crystal; space group; system; theory; calculated energy band gap [eV]; measured
strontium silicofluoride; No. 148; -; r2SCAN0; 11.26; -
AgBe2InTe4; No. 121; -; HSE06 hybrid DFT; 1.66; -
Na2LiScP2; No. 72; -; HSEsol; 1.62; -
CdInS2Cl; Pmmn; no spin; rev-vdW-DF2; 1.07; -
CsRbSn2Br6; Fm-3m; -; HSEsol; 0.62; -
KAg2BS3; No. 2; -; r2SCAN+rVV10; 1.95; -
CaLaH5; No. 123; -; DD-r2SCANH with spin-orbit coupling; 1.96; -
TeOF2; P41; -; DD-r2SCANH with spin-orbit coupling; 7.22; -
pyrite-type nickel disulphide; -; -; r2SCAN+rVV10; 0.51; band gap 0.27 eV
LiHfPtTl; No. 216; -; r2SCAN+rVV10; 1.10; -
Al3RhO6; No. 146; -; r2SCAN+rVV10; 2.81; -
Rb2AgIrBr6; No. 225; -; r2SCAN meta-GGA; 0.64; -